DFT results

ordered Mo0.25W0.75O3 (space group P4); MACE-MPA-0 (machine-learned potential); highest zone-centre vibration of the computed cell: 1022 cm⁻¹
Ge3N4O2Ti (space group P1); DFT-HSE06; calculated band gap: 4.4 eV
AuCs2F6Pb (space group Fm-3m); DFT-r2SCAN; formation energy: -2.2 eV per atom
3R-NbSe2 (space group R3m), +0.5% biaxial strain in the (0001) plane; DFT (LDA); density of states within about 0.2 eV of the Fermi level: 0.890 states/eV per atom; mean Fermi velocity: 2.654 10⁵ m/s; energy relative to the unstrained cell: 0.564 meV/atom; mean in-plane stress, positive in tension: 0.942 GPa
AuNbTi (space group P-3m1); PET-OMAD-S (machine-learned potential); shear modulus (Hill average): 38.74 GPa; Young's modulus (Hill average): 107.3 GPa; elastic constant C11: 227.7 GPa; elastic constant C12: 150.4 GPa; elastic constant C13: 98.28 GPa; elastic constant C33: 245.7 GPa
Mg2MnY2Zn (space group I4mm); AM05 (remark: doubtful: it includes the strain energy of another functional's geometry); energy of mixing from Mg3Y2Mn and Zn3Y2Mn in the P4/mmm structure: 19.13 meV/atom
B2Ga5InP8 (space group R3m), in the InGa5B2As8 lattice; DFT-PBEsol (remark: without LO-TO splitting); highest zone-center phonon: 644 cm⁻¹
sulfur dioxide (SO2) (space group P2_12_12_1), under +1.5% shear between [001] and [010]; HSE06+D3; mean distance to the nearest neighbour: 1.423 Å; shortest distance from S to its first shell of neighbours: 1.422 Å; longest distance from S to its first shell of neighbours: 1.425 Å
SrMg2Bi2 (space group I4/mmm), +1% biaxial strain in the (001) plane; PBEsol+D3 (remark: without LO-TO splitting); highest zone-center phonon: 258 cm⁻¹
GaPSSe3 (space group P1), biaxially strained by +0.5% in the (001) plane; DFT-PBEsol; energy relative to the unstrained cell: 0.066 meV/atom; mean in-plane stress, positive in tension: 0.086 GPa
AgAlC4N2P2 (space group Cmm2); DFT-PBEsol; formation energy: 0.7 eV per atom
HfI6Ru (space group P-31m), biaxially strained by +0.75% in the (0001) plane; PET-MAD-S 1.6+D3(BJ) (machine-learned potential) (remark: without LO-TO splitting); highest zone-center phonon: 197 cm⁻¹